Relaxed structures from a DFT study of interstitial C at the threading edge (a-type) dislocation in AlN (P63mc)

They can include metastable forms and reference structures, such as a clean host or a free molecule. Learned potentials proposed many of the starting structures, and made any amorphous part.

The defect in the perfect supercell (Al336CN336, charge +2), relaxed in r2SCAN:
673
Lattice="17.088 -18.8346 0 20.1949 18.8346 0 0 0 9.9566" pbc="T T T"
Al 31.054 -3.611 0.007
Al 15.486 12.45 0
Al 18.689 12.45 0
Al 20.209 15.225 0.007
Al 32.356 -0.692 0.088
Al 35.997 -0.691 0.088
Al 17.088 14.757 0.19
N 17.094 -17.031 1.883
N 15.537 -14.341 1.882
N 18.647 -14.341 1.881
N 21.751 -14.347 1.88
N 10.872 -11.653 1.88
N 13.981 -11.652 1.88
N 17.091 -11.652 1.879
N 20.199 -11.654 1.879
N 23.304 -11.658 1.88
N 9.319 -8.965 1.88
N 12.427 -8.964 1.879
N 15.535 -8.964 1.878
N 18.644 -8.964 1.878
N 21.751 -8.966 1.879
N 24.857 -8.969 1.881
N 7.766 -6.276 1.881
N 10.873 -6.275 1.879
N 13.981 -6.275 1.878
N 17.089 -6.276 1.878
N 20.197 -6.276 1.878
N 23.304 -6.277 1.881
N 26.41 -6.279 1.885
N 29.517 -6.285 1.893
N 6.213 -3.586 1.882
N 9.32 -3.586 1.879
N 12.427 -3.587 1.878
N 15.535 -3.587 1.877
N 18.642 -3.587 1.878
N 21.75 -3.587 1.879
N 24.856 -3.588 1.882
N 27.963 -3.588 1.889
N 31.071 -3.596 1.901
N 1.552 -0.895 1.88
N 4.661 -0.895 1.883
N 7.767 -0.896 1.88
N 10.874 -0.898 1.879
N 13.981 -0.898 1.878
N 17.088 -0.899 1.878
N 20.195 -0.898 1.879
N 23.302 -0.898 1.881
N 26.409 -0.897 1.883
N 29.517 -0.896 1.88
N 32.629 -0.895 1.907
N 35.723 -0.895 1.907
N 3.109 1.797 1.883
N 6.215 1.795 1.88
N 9.321 1.792 1.879
N 12.427 1.791 1.879
N 15.534 1.79 1.879
N 18.642 1.79 1.88
N 21.749 1.791 1.88
N 24.855 1.793 1.881
N 27.96 1.796 1.883
N 31.063 1.803 1.884
N 34.176 1.809 1.883
N 7.768 4.484 1.88
N 10.874 4.48 1.88
N 13.981 4.478 1.881
N 17.088 4.478 1.882
N 20.195 4.478 1.882
N 23.302 4.481 1.881
N 26.407 4.486 1.881
N 29.51 4.493 1.882
N 32.62 4.494 1.883
N 9.321 7.173 1.881
N 12.426 7.166 1.884
N 15.534 7.165 1.886
N 18.642 7.165 1.886
N 21.749 7.167 1.884
N 24.854 7.174 1.882
N 27.958 7.18 1.881
N 10.874 9.861 1.885
N 13.979 9.852 1.89
N 17.088 9.851 1.894
N 20.197 9.852 1.891
N 23.301 9.863 1.885
N 26.406 9.868 1.882
N 15.532 12.538 1.898
N 18.644 12.538 1.898
N 21.747 12.551 1.893
N 24.854 12.557 1.885
N 20.192 15.239 1.901
N 23.301 15.248 1.889
N 17.088 15.193 1.993
Al 13.982 -15.213 2.476
Al 17.098 -15.219 2.476
Al 20.204 -15.237 2.472
Al 21.752 -12.55 2.47
Al 12.426 -12.536 2.471
Al 15.538 -12.535 2.471
Al 18.648 -12.54 2.47
Al 10.874 -9.854 2.469
Al 13.982 -9.852 2.469
Al 17.09 -9.853 2.468
Al 20.197 -9.857 2.469
Al 23.301 -9.865 2.47
Al 26.404 -9.872 2.472
Al 9.323 -7.17 2.469
Al 12.429 -7.168 2.468
Al 15.535 -7.167 2.467
Al 18.642 -7.169 2.468
Al 21.747 -7.172 2.469
Al 24.85 -7.178 2.472
Al 27.951 -7.187 2.478
Al 4.671 -4.487 2.475
Al 7.773 -4.483 2.47
Al 10.877 -4.481 2.468
Al 13.982 -4.481 2.467
Al 17.088 -4.482 2.467
Al 20.193 -4.483 2.468
Al 23.297 -4.485 2.47
Al 26.398 -4.49 2.475
Al 29.495 -4.499 2.485
Al 3.124 -1.795 2.477
Al 6.223 -1.794 2.472
Al 9.325 -1.793 2.469
Al 12.429 -1.794 2.468
Al 15.534 -1.794 2.467
Al 18.64 -1.795 2.468
Al 21.744 -1.795 2.469
Al 24.846 -1.796 2.472
Al 27.946 -1.797 2.478
Al 31.034 -1.814 2.492
Al 34.176 -1.811 2.52
Al 1.568 0.907 2.477
Al 4.67 0.901 2.472
Al 7.772 0.897 2.47
Al 10.876 0.895 2.469
Al 13.981 0.893 2.468
Al 17.087 0.893 2.469
Al 20.193 0.893 2.469
Al 23.297 0.895 2.47
Al 26.4 0.898 2.473
Al 29.502 0.906 2.477
Al 32.62 0.949 2.49
Al 35.732 0.95 2.49
Al 6.218 3.59 2.47
Al 9.322 3.584 2.47
Al 12.427 3.581 2.47
Al 15.533 3.579 2.471
Al 18.641 3.579 2.471
Al 21.747 3.582 2.471
Al 24.852 3.587 2.471
Al 27.955 3.596 2.473
Al 31.061 3.614 2.476
Al 7.767 6.277 2.47
Al 10.87 6.269 2.472
Al 13.978 6.265 2.474
Al 17.087 6.264 2.475
Al 20.196 6.266 2.474
Al 23.304 6.271 2.473
Al 26.407 6.281 2.471
Al 29.511 6.293 2.471
Al 15.53 8.947 2.481
Al 18.644 8.948 2.481
Al 12.418 8.952 2.477
Al 21.757 8.953 2.478
Al 24.859 8.966 2.473
Al 27.962 8.975 2.471
Al 13.963 11.631 2.49
Al 17.088 11.629 2.494
Al 20.212 11.632 2.49
Al 23.312 11.65 2.478
Al 26.414 11.66 2.472
Al 15.485 14.303 2.537
Al 18.691 14.304 2.537
Al 21.769 14.337 2.485
Al 20.23 17.022 2.492
N 13.981 -15.236 4.375
N 17.091 -15.233 4.372
N 20.196 -15.244 4.37
N 21.749 -12.554 4.369
N 12.427 -12.547 4.37
N 15.535 -12.546 4.369
N 18.643 -12.547 4.369
N 10.874 -9.859 4.368
N 13.981 -9.858 4.368
N 17.089 -9.859 4.367
N 20.196 -9.861 4.368
N 23.302 -9.865 4.369
N 26.407 -9.868 4.372
N 9.32 -7.171 4.369
N 12.428 -7.17 4.367
N 15.535 -7.17 4.367
N 18.642 -7.171 4.367
N 21.749 -7.173 4.368
N 24.855 -7.176 4.371
N 27.961 -7.179 4.377
N 4.661 -4.485 4.374
N 7.767 -4.483 4.37
N 10.874 -4.482 4.367
N 13.981 -4.482 4.367
N 17.088 -4.482 4.367
N 20.195 -4.483 4.367
N 23.302 -4.484 4.37
N 26.408 -4.487 4.374
N 29.514 -4.489 4.385
N 3.111 -1.794 4.376
N 6.215 -1.794 4.371
N 9.321 -1.793 4.368
N 12.427 -1.793 4.367
N 15.534 -1.794 4.367
N 18.642 -1.794 4.367
N 21.748 -1.794 4.369
N 24.854 -1.795 4.371
N 27.959 -1.796 4.376
N 31.051 -1.803 4.375
N 1.554 0.898 4.375
N 4.66 0.898 4.371
N 7.766 0.896 4.369
N 10.873 0.896 4.368
N 13.981 0.895 4.368
N 17.088 0.895 4.368
N 20.195 0.895 4.369
N 23.303 0.895 4.37
N 26.409 0.896 4.372
N 29.516 0.898 4.376
N 32.618 0.924 4.37
N 35.734 0.925 4.37
N 6.213 3.588 4.369
N 9.319 3.585 4.369
N 12.426 3.584 4.369
N 15.534 3.584 4.37
N 18.642 3.584 4.37
N 21.75 3.584 4.37
N 24.857 3.586 4.37
N 27.962 3.59 4.371
N 31.066 3.601 4.373
N 7.766 6.277 4.369
N 10.871 6.274 4.371
N 13.98 6.273 4.373
N 17.088 6.272 4.374
N 20.196 6.273 4.373
N 23.304 6.274 4.372
N 26.409 6.279 4.37
N 29.514 6.287 4.37
N 12.423 8.961 4.375
N 15.534 8.961 4.38
N 18.642 8.961 4.38
N 21.752 8.962 4.376
N 24.856 8.968 4.372
N 27.962 8.973 4.37
N 13.976 11.648 4.386
N 20.2 11.649 4.386
N 17.088 11.652 4.391
N 23.303 11.657 4.377
N 26.409 11.661 4.371
N 15.517 14.329 4.414
N 18.66 14.329 4.414
N 21.75 14.347 4.385
N 20.214 17.032 4.375
N 34.176 -1.792 4.465
Al 32.554 -0.853 4.917
Al 35.798 -0.852 4.917
Al 17.088 15.178 4.948
Al 17.11 -17.011 4.964
Al 15.54 -14.328 4.961
Al 18.654 -14.331 4.959
Al 21.756 -14.343 4.959
Al 23.304 -11.657 4.959
Al 10.871 -11.646 4.959
Al 13.982 -11.644 4.958
Al 17.092 -11.645 4.958
Al 20.201 -11.649 4.958
Al 9.321 -8.962 4.958
Al 12.428 -8.959 4.957
Al 15.536 -8.959 4.957
Al 18.644 -8.961 4.957
Al 21.749 -8.965 4.958
Al 24.853 -8.971 4.96
Al 7.771 -6.276 4.96
Al 10.876 -6.273 4.957
Al 13.982 -6.272 4.956
Al 17.089 -6.273 4.956
Al 20.194 -6.275 4.957
Al 23.299 -6.278 4.959
Al 26.402 -6.284 4.963
Al 29.505 -6.291 4.972
Al 6.221 -3.587 4.961
Al 9.324 -3.586 4.958
Al 12.429 -3.586 4.957
Al 15.535 -3.586 4.956
Al 18.64 -3.587 4.957
Al 21.745 -3.588 4.958
Al 24.848 -3.589 4.961
Al 27.949 -3.593 4.968
Al 31.048 -3.598 4.989
Al 1.581 -0.889 4.97
Al 4.675 -0.893 4.962
Al 7.774 -0.896 4.959
Al 10.877 -0.897 4.957
Al 13.982 -0.898 4.957
Al 17.087 -0.899 4.957
Al 20.192 -0.899 4.958
Al 23.295 -0.898 4.959
Al 26.395 -0.895 4.962
Al 29.488 -0.89 4.97
Al 3.12 1.804 4.962
Al 6.221 1.797 4.959
Al 9.324 1.792 4.958
Al 12.428 1.79 4.958
Al 15.534 1.788 4.958
Al 18.64 1.788 4.959
Al 21.745 1.79 4.959
Al 24.848 1.794 4.96
Al 27.949 1.802 4.962
Al 31.047 1.823 4.965
Al 34.176 1.823 4.97
Al 7.77 4.484 4.959
Al 10.874 4.478 4.959
Al 13.98 4.475 4.96
Al 17.087 4.474 4.961
Al 20.194 4.476 4.961
Al 23.3 4.48 4.96
Al 26.403 4.488 4.96
Al 29.505 4.502 4.96
Al 32.619 4.506 4.962
Al 9.319 7.17 4.96
Al 12.424 7.162 4.962
Al 15.533 7.159 4.965
Al 18.642 7.159 4.965
Al 21.75 7.163 4.963
Al 24.855 7.173 4.961
Al 27.958 7.183 4.959
Al 13.974 9.842 4.969
Al 17.087 9.841 4.973
Al 20.201 9.844 4.969
Al 10.868 9.856 4.964
Al 23.306 9.858 4.965
Al 26.41 9.867 4.961
Al 15.525 12.517 4.99
Al 18.651 12.518 4.99
Al 21.759 12.545 4.972
Al 24.862 12.554 4.964
Al 20.216 15.237 4.989
Al 23.315 15.244 4.967
N 32.579 -0.861 6.818
N 35.773 -0.861 6.818
N 17.1 -17.022 6.862
N 15.536 -14.34 6.86
N 18.65 -14.338 6.857
N 21.752 -14.346 6.858
N 10.872 -11.652 6.858
N 13.981 -11.652 6.858
N 17.091 -11.652 6.857
N 20.2 -11.652 6.857
N 23.304 -11.658 6.858
N 9.319 -8.965 6.858
N 12.427 -8.964 6.857
N 15.535 -8.964 6.856
N 18.644 -8.964 6.856
N 21.751 -8.966 6.857
N 24.857 -8.969 6.86
N 7.766 -6.276 6.859
N 10.873 -6.275 6.857
N 13.981 -6.275 6.856
N 17.089 -6.275 6.856
N 20.197 -6.276 6.857
N 23.304 -6.277 6.859
N 26.41 -6.279 6.863
N 29.516 -6.281 6.871
N 6.213 -3.587 6.861
N 9.32 -3.586 6.857
N 12.427 -3.587 6.856
N 15.535 -3.587 6.856
N 18.642 -3.587 6.856
N 21.749 -3.587 6.858
N 24.857 -3.588 6.861
N 27.964 -3.589 6.867
N 31.074 -3.586 6.891
Al 34.176 -1.749 6.942
N 1.559 -0.892 6.871
N 4.663 -0.895 6.861
N 7.768 -0.896 6.858
N 10.874 -0.898 6.857
N 13.981 -0.898 6.856
N 17.088 -0.898 6.856
N 20.195 -0.898 6.857
N 23.301 -0.898 6.859
N 26.406 -0.896 6.861
N 29.51 -0.894 6.871
N 3.111 1.799 6.862
N 6.216 1.795 6.859
N 9.321 1.792 6.857
N 12.427 1.791 6.857
N 15.534 1.79 6.857
N 18.641 1.79 6.858
N 21.748 1.791 6.858
N 24.854 1.793 6.86
N 27.958 1.798 6.862
N 31.058 1.812 6.863
N 34.176 1.8 6.873
N 7.768 4.484 6.858
N 10.874 4.48 6.858
N 13.981 4.478 6.859
N 17.088 4.478 6.86
N 20.195 4.479 6.86
N 23.301 4.481 6.86
N 26.406 4.487 6.86
N 29.508 4.496 6.858
N 32.621 4.494 6.861
N 9.321 7.173 6.86
N 12.426 7.167 6.861
N 15.534 7.166 6.864
N 18.642 7.166 6.864
N 21.749 7.168 6.862
N 24.853 7.175 6.86
N 27.958 7.181 6.858
N 10.874 9.862 6.864
N 13.979 9.853 6.866
N 17.088 9.854 6.873
N 20.196 9.853 6.867
N 23.301 9.864 6.864
N 26.406 9.868 6.86
N 15.535 12.543 6.886
N 18.641 12.543 6.886
N 21.747 12.555 6.872
N 24.854 12.557 6.863
N 17.088 15.244 6.875
N 20.189 15.25 6.891
N 23.3 15.247 6.867
Al 17.1 -15.215 7.446
Al 20.204 -15.235 7.448
Al 12.426 -12.535 7.448
Al 15.537 -12.535 7.448
Al 18.649 -12.538 7.447
Al 21.752 -12.55 7.447
Al 10.874 -9.854 7.447
Al 13.982 -9.852 7.447
Al 17.09 -9.853 7.446
Al 20.197 -9.857 7.447
Al 23.301 -9.864 7.448
Al 9.323 -7.17 7.447
Al 12.429 -7.167 7.446
Al 15.535 -7.167 7.446
Al 18.642 -7.169 7.446
Al 21.747 -7.172 7.447
Al 24.85 -7.178 7.45
Al 7.772 -4.483 7.449
Al 10.877 -4.481 7.446
Al 13.982 -4.481 7.446
Al 17.088 -4.481 7.446
Al 20.193 -4.483 7.446
Al 23.297 -4.486 7.449
Al 3.126 -1.795 7.45
Al 6.224 -1.794 7.449
Al 9.325 -1.793 7.447
Al 12.429 -1.794 7.446
Al 15.534 -1.794 7.446
Al 18.64 -1.795 7.446
Al 21.744 -1.795 7.447
Al 24.845 -1.796 7.449
Al 31.048 -1.791 7.446
Al 1.569 0.911 7.45
Al 4.671 0.901 7.449
Al 7.773 0.897 7.448
Al 10.876 0.895 7.447
Al 13.981 0.893 7.447
Al 17.087 0.893 7.447
Al 20.192 0.893 7.447
Al 23.297 0.895 7.448
Al 26.399 0.899 7.45
Al 32.604 0.939 7.442
Al 35.748 0.939 7.442
Al 6.219 3.59 7.448
Al 9.322 3.584 7.448
Al 12.427 3.581 7.448
Al 15.533 3.579 7.449
Al 18.641 3.579 7.449
Al 21.747 3.582 7.449
Al 24.851 3.587 7.449
Al 27.954 3.597 7.449
Al 31.058 3.619 7.446
Al 7.767 6.277 7.448
Al 10.871 6.27 7.449
Al 26.407 6.282 7.449
Al 29.51 6.295 7.448
Al 27.962 8.976 7.448
Al 20.216 17.045 7.446
Al 13.982 -15.215 7.451
Al 26.404 -9.871 7.45
Al 27.952 -7.185 7.455
Al 4.67 -4.488 7.452
Al 26.399 -4.49 7.453
Al 29.5 -4.495 7.464
Al 27.943 -1.797 7.45
Al 29.501 0.91 7.45
Al 13.978 6.266 7.451
Al 17.087 6.264 7.452
Al 20.197 6.266 7.452
Al 23.303 6.272 7.45
Al 15.53 8.949 7.457
Al 18.645 8.949 7.457
Al 12.419 8.952 7.453
Al 21.756 8.954 7.453
Al 24.859 8.966 7.451
Al 13.965 11.634 7.456
Al 17.088 11.632 7.467
Al 20.211 11.635 7.457
Al 23.311 11.652 7.455
Al 26.414 11.66 7.45
Al 15.522 14.325 7.467
Al 18.654 14.325 7.467
Al 21.763 14.341 7.464
N 34.176 -1.19 9.066
N 13.981 -15.218 9.35
N 17.1 -15.204 9.346
N 20.197 -15.241 9.349
N 21.749 -12.553 9.347
N 12.427 -12.538 9.347
N 15.536 -12.538 9.347
N 18.647 -12.539 9.346
N 10.874 -9.856 9.346
N 13.981 -9.855 9.346
N 17.089 -9.856 9.345
N 20.197 -9.858 9.346
N 23.301 -9.865 9.347
N 26.405 -9.87 9.35
N 9.321 -7.17 9.347
N 12.428 -7.169 9.345
N 15.535 -7.169 9.345
N 18.642 -7.17 9.345
N 21.749 -7.172 9.347
N 24.853 -7.177 9.349
N 7.768 -4.483 9.348
N 10.874 -4.482 9.346
N 13.981 -4.481 9.345
N 17.088 -4.482 9.345
N 20.195 -4.483 9.346
N 23.302 -4.485 9.348
N 6.217 -1.795 9.349
N 9.321 -1.794 9.346
N 12.428 -1.793 9.345
N 15.534 -1.793 9.345
N 18.642 -1.794 9.345
N 21.748 -1.795 9.347
N 24.852 -1.796 9.349
N 4.662 0.897 9.349
N 7.767 0.896 9.347
N 10.873 0.895 9.346
N 13.981 0.895 9.346
N 17.088 0.895 9.346
N 20.195 0.895 9.347
N 23.302 0.895 9.348
N 6.214 3.588 9.347
N 9.319 3.584 9.347
N 12.426 3.583 9.347
N 15.534 3.583 9.348
N 18.642 3.583 9.348
N 21.75 3.583 9.348
N 24.857 3.585 9.349
N 31.057 3.63 9.346
N 7.766 6.277 9.348
N 10.869 6.271 9.348
N 23.306 6.271 9.349
N 26.409 6.28 9.349
N 29.511 6.295 9.347
N 27.961 8.976 9.348
N 26.41 11.661 9.35
N 27.955 -7.181 9.354
N 4.662 -4.486 9.352
N 26.407 -4.488 9.352
N 29.515 -4.489 9.364
N 3.12 -1.8 9.35
N 27.95 -1.802 9.35
N 31.068 -1.793 9.36
N 1.556 0.902 9.355
N 26.408 0.895 9.35
N 29.514 0.901 9.355
N 32.585 0.981 9.357
N 35.767 0.982 9.356
N 27.961 3.592 9.35
N 13.978 6.27 9.351
N 17.088 6.271 9.352
N 20.198 6.271 9.351
N 12.416 8.952 9.352
N 15.53 8.956 9.358
N 18.645 8.956 9.358
N 21.76 8.953 9.352
N 24.858 8.967 9.35
N 13.949 11.619 9.355
N 17.088 11.639 9.374
N 20.227 11.62 9.355
N 23.309 11.655 9.355
N 15.498 14.263 9.377
N 18.678 14.264 9.377
N 21.749 14.347 9.364
N 20.197 17.043 9.36
C 34.176 -2.288 9.477
Al 17.142 -16.96 9.944
Al 15.541 -14.316 9.939
Al 18.662 -14.317 9.939
Al 21.757 -14.342 9.937
Al 23.304 -11.657 9.937
Al 10.87 -11.641 9.937
Al 13.982 -11.639 9.937
Al 17.094 -11.64 9.936
Al 20.203 -11.645 9.937
Al 9.32 -8.96 9.937
Al 12.428 -8.957 9.936
Al 15.536 -8.957 9.935
Al 18.644 -8.959 9.935
Al 21.75 -8.963 9.936
Al 24.852 -8.971 9.938
Al 7.771 -6.276 9.938
Al 10.876 -6.273 9.936
Al 13.982 -6.272 9.935
Al 17.089 -6.272 9.935
Al 20.194 -6.274 9.936
Al 23.298 -6.278 9.938
Al 26.398 -6.285 9.942
Al 29.497 -6.296 9.949
Al 6.222 -3.588 9.939
Al 9.325 -3.586 9.936
Al 12.429 -3.585 9.935
Al 15.535 -3.586 9.935
Al 18.64 -3.586 9.935
Al 21.745 -3.588 9.936
Al 24.847 -3.59 9.939
Al 27.946 -3.597 9.946
Al 1.61 -0.89 9.94
Al 4.68 -0.894 9.94
Al 7.775 -0.896 9.937
Al 10.877 -0.898 9.936
Al 13.982 -0.898 9.935
Al 17.087 -0.899 9.935
Al 20.192 -0.899 9.936
Al 23.294 -0.898 9.938
Al 26.389 -0.896 9.941
Al 29.46 -0.891 9.94
Al 3.127 1.807 9.941
Al 6.223 1.797 9.938
Al 9.324 1.792 9.936
Al 12.428 1.789 9.936
Al 15.534 1.788 9.936
Al 18.64 1.788 9.937
Al 21.745 1.789 9.937
Al 24.847 1.794 9.939
Al 27.943 1.805 9.941
Al 31.016 1.874 9.945
Al 34.176 1.853 9.947
Al 7.77 4.484 9.937
Al 10.873 4.476 9.938
Al 13.979 4.473 9.938
Al 17.087 4.472 9.939
Al 20.194 4.474 9.939
Al 23.3 4.478 9.939
Al 26.401 4.489 9.939
Al 29.497 4.516 9.94
Al 32.617 4.519 9.94
Al 9.319 7.169 9.938
Al 12.421 7.156 9.941
Al 15.532 7.154 9.943
Al 18.643 7.154 9.943
Al 21.753 7.158 9.942
Al 24.855 7.173 9.939
Al 27.956 7.187 9.938
Al 13.963 9.824 9.948
Al 20.212 9.825 9.948
Al 10.866 9.854 9.942
Al 23.309 9.856 9.942
Al 26.41 9.868 9.939
Al 21.766 12.541 9.949
Al 24.865 12.553 9.942
Al 23.317 15.24 9.946
Al 17.087 9.825 9.953
